compound  space group  case  functional  result
rhombohedral Ti2GaC  No. 160  -  HSE06 hybrid DFT  density of states within about 0.2 eV of the Fermi level 0.211 states/eV per atom; mean Fermi velocity 6.142 10⁵ m/s; shear modulus (Hill average) 122.0 GPa; Young's modulus (Hill average) 289.6 GPa; elastic constant C11 345.2 GPa; elastic constant C12 73.88 GPa
tetragonal CaCdO2  No. 123  -  HSE12  volume 13.4 Å³ per atom
Zr2Zn3Ge  Pmm2  -  DFT (PBEsol)  density of states within about 0.2 eV of the Fermi level 0.419 states/eV per atom
orthorhombic yttrium orthoniobate  No. 65  -  DFT-LDA  energy of formation -3.46 eV per atom
orthorhombic ordered AlAs0.2Sb0.8  No. 44  pressure: 0.5 GPa  r2SCAN meta-GGA  computed smallest direct gap 1.256 eV
Y2MgAl  P4/mmm  -  PET-OMAD-S (machine-learned potential)  elastic constant C44 50.55 GPa; Poisson's ratio (Hill average) 0.283; longitudinal speed of sound in a polycrystal 4.644 km/s; transverse speed of sound in a polycrystal 2.554 km/s; elastic Debye temperature 291.7 K
monoclinic ScBiS2  No. 15  -0.8% axial strain in the [010] direction  rMS-RPBEl  density of states within about 0.2 eV of the Fermi level 0.121 states/eV per atom
cubic Sr2RuH6  No. 225  -  QSGW  computed band gap 4.58 eV